DFT results

[DFT (PBEsol)] tetragonal ordered Zr0.5Ti0.5N (space group P4/mmm, no. 123), +1.5% biaxial strain in the (001) plane: lattice parameter a = 3.167 Å, c = 4.377 Å
[WC] 1T-SnSe2 (space group P-3m1, no. 164): calculated minimum direct energy gap = 0.704 eV; vs expt.: smallest direct gap 1.62 eV (CdI2 type, single crystal, 300 K, forbidden direct transitions, optical absorption edge)
[HSE06 hybrid DFT] rhombohedral Zn3GeO4 (space group R3m, no. 160): calculated minimum direct energy gap = 2.031 eV
[r2SCAN meta-GGA] cubic LiPd7 (space group Fm-3m, no. 225), substitutional Ga impurity at the Li site, 1 out of 4 (remark: doubtful): DOS near EF (about ±0.4 eV) = 1.081 states/eV per atom
[r2SCAN meta-GGA] anatase HfO2 (space group I41/amd), (100) surface, 4.0 Å film: E_vac − E_VBM = 7.4 eV
[DFT (PBEsol)] monoclinic Ta5NbN6 (space group Pm, no. 6), neutral N vacancy defect (site 6 of 6), simulation box of 24 atoms: DOS near EF (about ±0.4 eV) = 0.225 states/eV per atom
[PET-MAD-S 1.6 (machine-learned potential)] La2SSe2 (space group P-6m2), (11-20) surface, 7.0 Å film: surface energy σ = 0.6 J m⁻²
[DFT (PBEsol)] orthorhombic Al2B2P3N (space group Fmm2, no. 42): density ρ = 2.828 g cm⁻³, average distance from each atom to its closest neighbor = 1.864 Å, lattice parameter a = 6.568 Å, b-axis lattice constant = 6.680 Å, c = 9.770 Å, N–neighbour distance averaged over the 4 closest atoms = 1.776 Å
[DFT (PBE)] tetragonal BaTaNO2 (space group P4/mmm, no. 123): atomic volume = 14 Å3/atom
[DFT (PBE)] Ni2GeSi (space group Pmc21) (remark: doubtful: it includes the strain energy of another functional's geometry): heat of formation = -0.4 eV atom⁻¹
[PBE+D3(BJ)] WMo2ReS8 (space group Pmm2), neutral W-on-Mo antisite (site 2 of 2), 24-atom cell (remark: doubtful: the cells may differ in a second way, such as a distortion that only some of them made, so their differences needn't come from the stated change): DOS near EF (about ±0.4 eV) = 0.159 states/eV per atom
[DFT (PBEsol)] monoclinic Ba2LaSbO6 (010) surface (space group C2/m, no. 12), 12.1 Å thin film: calculated minimum direct energy gap = 2.212 eV
[rev-vdW-DF2] Nb (space group Im-3m), (001) surface, 16.5 Å film: E_vac − EF = 3.7 eV; vs expt.: work function 4.02 eV (bcc, single crystal, (001) face)
[DFT (PBE)] Mo2SSe2Te (space group P21/m), sheet, 1 layer (remark: doubtful): E_vac − E_VBM = 5.1 eV
[r2SCAN meta-GGA] hexagonal ordered Ge0.25Si0.75 (space group P-6m2, no. 187), substitutional B impurity at the Si site (site 1 of 3), 1 out of 24: lattice parameter a = 3.824 Å, c = 12.71 Å, average nearest-neighbor distance at the 4-coordinate dopant site = 2.108 Å, per-atom volume change ΔV/V0 = -2.817 %
[rev-vdW-DF2] rhombohedral ordered InP0.2As0.8 (11-20) surface (space group R3m, no. 160), 8.6 Å thin film (remark: doubtful: it includes the strain energy of another functional's geometry): surface energy σ = 0.6 J m⁻²
[DFT (PBEsol)] Mg4ZnO5 (space group R-3m), Ag substituting for Mg (site 2 of 2), 1 in 16: substitution energy = 6.5 eV
[DFT-LDA] hexagonal ordered FeSn0.5Si0.5 (space group P-6m2, no. 187): DOS near EF (about ±0.4 eV) = 0.944 states/eV per atom, spin polarisation near the Fermi level = -52.96 %, maximum site-projected spin moment = 1.270 μ_B
[HSE06@PBE] CuPt-ordered InGaP2 (space group R3m): calculated electronic band gap = 1.5 eV; vs expt.: band gap 1.8 eV (CuPt-ordered, 298 K, spontaneously ordered sample, approximate value)
[r2SCAN meta-GGA] monoclinic Hf2ZrTi2N5 (space group C2/m, no. 12), neutral N vacancy defect (next to 3 Hf, 2 Ti and 1 Zr), simulation box of 30 atoms: average displacement of first-nearest-neighbor atoms away from the defect site = 0.061 Å, largest displacement of a host atom = 0.130 Å
[r2SCAN meta-GGA] orthorhombic ordered Ge0.25Si0.75O2 (space group Immm, no. 71), neutral Si vacancy defect (site 1 of 2), 48-atom supercell, elemental reference states: energy of formation = 15.4 eV
[DFT (PBE)] orthorhombic CuAlAsBr (space group I2_12_12_1, no. 24), with -1.6% equibiaxial strain parallel to (001) in the ordered crystal's frame: lattice parameter a = 5.813 Å, b-axis lattice constant = 6.010 Å, c = 11.59 Å
[r2SCAN meta-GGA] monoclinic Ga2AlInAs2BiSb (space group Pm, no. 6) (remark: doubtful: it includes the strain energy of another functional's geometry): heat of formation = -0.3 eV atom⁻¹
[DFT (PBE)] orthorhombic FeAlF5 (100) surface (space group Immm, no. 71), 9.0 Å thin film: average distance from each atom to its closest neighbor = 1.828 Å, distance between the top and bottom atomic planes of the slab = 7.795 Å, shortest interatomic distance = 1.733 Å
[DFT (PBEsol)] tetragonal ordered Si0.5Ge0.5 (space group I-4m2, no. 119): calculated minimum direct energy gap = 0.472 eV
[DFT (PBEsol)] monoclinic CaAgZn (space group C2/m, no. 12): heat of formation = -0.3 eV atom⁻¹
[PET-MAD-S 1.6 (machine-learned potential)] In2Ga2As3N (space group Pm): K0 = 71 GPa
[DFT (PBEsol)] monoclinic VTiSi4 (space group C2/m, no. 12): density ρ = 4.391 g cm⁻³, average distance from each atom to its closest neighbor = 2.459 Å, lattice parameter a = 14.86 Å, b-axis lattice constant = 3.453 Å, c = 7.077 Å, interaxial angle β in the conventional cell = 118.4 deg
[r2SCAN meta-GGA] rhombohedral ordered GaTe0.5Se0.5 (space group R3m, no. 160), 2D sheet, layer count 1 (remark: doubtful): E_vac − E_VBM = 5.3 eV
[DFT (PBE)] WMoN2 (space group P63/mmc), Sb substituting for W, 12.5% Sb: DOS near EF (about ±0.4 eV) = 0.403 states/eV per atom
[PBE+rVV10L] rhombohedral ScAlO3 (space group R3c, no. 161): harmonic mean of the directional hole effective masses = 1.091 m_0, formation energy referenced to the R-3c phases of Sc2O3 and Al2O3 = 32.79 meV atom⁻¹
[vdW-DF] C49 HfSi2 (001) surface (space group Cmcm, no. 63), 5.5 Å thin film (remark: doubtful): DOS near EF (about ±0.2 eV) = 0.449 states/eV per atom